Computed values

[PBEsol] TiFeP(10-10) surface in P-62m, 15.3 Å film: work function = 3.77 eV
[r2SCAN] Li2BaSiTe4(1 0 0) surface in I-42m, 11.2 Å film: ionization potential = 5.69 eV
[r2SCAN] CaAg2In in P63/mmc, (10-10) surface, 12.3 Å film: mean distance to the nearest neighbour = 2.889 Å, distance between the film's outermost nuclei = 10.87 Å, shortest distance between two atoms = 2.787 Å
[r2SCAN+rVV10] Sc2AlNbO7(0 1 0) surface in Cm, 8.9 Å film: ionization potential = 6.69 eV
[r2SCAN] Ti2CO in I41/amd, (110) surface, 4.5 Å film: surface energy = 2.99 J/m²
[SevenNet-0 (machine-learned potential)] MgGa2HfO6 in R3, neutral Cu interstitial, 40-atom cell, from the pure elements: formation energy = 3.79 eV
[PBEsol] Ba3FeTa2O9 in P-3m1: density of states within about 0.4 eV of the Fermi level = 0.198 states/eV per atom, spin polarisation near the Fermi level = -99.96 %, shear modulus (Hill average) = 78.64 GPa, Young's modulus (Hill average) = 202.0 GPa, elastic constant C11 = 268.1 GPa, elastic constant C12 = 103.3 GPa
[PBEsol] Pd2AsTe(11-20) surface in P-6m2, 6.0 Å film: calculated band gap = 0.00 eV
[r2SCAN] Hf2PtAu in P21/m: lattice constant a = 5.505 Å, lattice constant b = 4.319 Å, lattice constant c = 6.883 Å, density = 16.12 g/cm³, mean distance to the nearest neighbour = 2.763 Å, β of the conventional cell = 109.4 °
[r2SCAN] Zr3C2O in C2/m, (010) surface, 4.9 Å film: calculated band gap = 0.00 eV
[r2SCAN+rVV10] MnFe2Rh9 in P4/mmm, neutral Fe vacancy, 48-atom cell (remark: not the ground state; doubtful): net spin moment of the cell = 44.19 μB
[r2SCAN] CaAg2In2 in Fmmm, Ga-on-In substitution (5-fold site), 1 in 12: density of states within about 0.4 eV of the Fermi level = 0.417 states/eV per atom